DFT results

Formula & Space group & Method & V/N [Å³/atom] \\
\hline
Ge3Pb & Cmcm & r2SCAN & 27.2 \\
BiNaTe2Zr2 & R-3m & r2SCAN & 28.1 \\